| formula | symmetry | system | functional | remark | surface formation energy [J m⁻²] |
|---|---|---|---|---|---|
| hafnium tin sulfide HfSnS4 | #7 | (0 1 0) slab, t_film = 6.3 Å | AM05 | doubtful: it includes the strain energy of another functional's geometry | 0.4 |